Calculated properties

According to r2SCAN+rVV10//rev-vdW-DF2, MoOF₄(ads) → MoF₄(ads) + O(ads) on Mo(110) at a H precoverage of 10.7 nm⁻² (simulation cell of 1.12 nm² in the surface plane) (remark: the same calculation in rev-vdW-DF2 missed its lab check on clean surfaces' barriers) has a forward barrier E_a,fwd, referenced to the adsorbed reactant of 0.20 eV, an E_a,app (from the gas-phase reactant) of -3.28 eV and a transition-state energy relative to that on the clean surface, both referenced to the gas phase of 0.79 eV.
According to rev-vdW-DF2 on r2SCAN+rVV10 geometries, the reaction Hf-O + NH3 → Hf-NH2 + H-O of one molecule with one Hf-O bond in non-crystalline La₂Hf₂O₇ (attack at Hf with 6 O nearest neighbors, breaking a typical 2.02 Å bond to O, which has 2 Hf and 1 La neighbors and bond angles of 104° and 138° with that bond) (remark: the same calculation in r2SCAN+rVV10 missed its lab check on reaction energies; a learned potential made the glass; other bonds change too; the search is unsure in glasses with a metal; the attacked bond doesn't fully break) has a reaction energy ΔE referenced to the isolated molecule and the bare glass, negative if favorable of 1.91 eV.
At the r2SCAN on r2SCAN+rVV10 geometries level, an N atom (bonded to 2 C and Sn; one of 2 alike) of intact adsorbed Sn(NMe2)4 on bare Cu(111) (coverage 0.67 per nm²) (remark: partly dissociated, with a bond stretched by over 18%; at best metastable, as a reacted form is lower) shows a ground-state partial charge on N from Bader analysis of -1.27 e, a Q_Bader of N (final state, incl. core-hole charge) of -1.19 e and a Bader electrons gained by the adsorbate upon core-hole creation (overestimates the charge transfer) of 0.64.
According to a mean-field microkinetic model on rev-vdW-DF2 (worse than guessing on published processes), thermal ALD of NiAl on Al/Ni-terminated NiAl(110) from Ni(dmap)2, then Al(CH3)2Cl, then H2 (doses: 10 Pa for 2 s then 100 Pa for 10 s then 100 Pa for 10 s, with 5 s purges, dmap: 1-dimethylamino-2-propoxide) (remark: this model missed its lab check; growth from the precursor alone may be false; the model has no sink for the precursor's carbon, so any that stays limits growth; unlimited, CVD-like growth from an endless supply of gas, off the film's composition, with solid Al2O3 favoured; not yet steady) has a net Al loading per cycle at T = 200 °C of 2.9 atoms/nm² and a net Ni loading per cycle at T = 200 °C of 6.7 atoms/nm².
According to r2SCAN+rVV10, one N2 molecule in non-crystalline Sc₂O₃ (guest stationary in the most stable position of one cell, its centre 2.19 Å from the nearest atom of the empty glass, nearest guest–host pair N–O at 2.36 Å) (remark: a learned potential made the glass; bonds of the glass change; for the intact gas, which may also react with the glass) has a q_Bader(molecule) of -0.19 e, a bond length r of the molecule of 1.119 angstrom, a Δr_max of the host atoms of 1.05 angstrom, a strain energy stored in the glass of 0.46 eV and a residual deformation energy of the host after guest removal of 0.08 eV.
According to binary-encounter-Bethe (BEB) theory on Hartree-Fock orbitals with an ωB97M-V threshold, gaseous AsMe2(NEtMe) (name: (ethylmethylamino)dimethylarsine) (remark: not checked against measurements) has a total electron-impact ionization cross section Q_ion(8 eV) of 0.0190 Å², a total electron-impact ionization cross section Q_ion(10 eV) of 0.619 Å², a total electron-impact ionization cross section Q_ion(12 eV) of 1.41 Å², a total electron-impact ionization cross section Q_ion(15 eV) of 3.12 Å², a total electron-impact ionization cross section Q_ion(20 eV) of 7.53 Å² and a total electron-impact ionization cross section Q_ion(30 eV) of 14.0 Å².
According to DFT-HSE06, boron on the magnesium site neighboring sodium on the magnesium site (BMg–NaMg) in magnesium oxide MgO (charge -1, spin 1/2, about Cs symmetry, nucleus: B with 3 O at 1.52 to 1.57 Å, 2 Mg at 2.53 Å and 1 Na at 2.56 Å, part of the defect and with the most spin) (remark: in a test radical the isotropic part was over 25% off the all-electron value) has a principal ¹¹B hyperfine coupling constant of smallest magnitude of 596 MHz, a middle ¹¹B hyperfine tensor eigenvalue (ordered by magnitude) of 598 MHz, a largest-magnitude principal value of the ¹¹B hyperfine tensor of 709 MHz and a core contribution to A_iso(¹¹B) of -34.9 MHz.
At the DFT-HSE06 level, erbium on the titanium site (ErTi) in rhombohedral BaTiO₃ shows a r_min(Er–O), charge state q = +1 of 2.15 angstrom, a displacement of Er from the lattice site in charge state +1 of 0.20 angstrom, a r_min(Er–O), charge state q = -1 of 2.17 angstrom and a displacement of Er from the lattice site in charge state -1 of 0.13 angstrom.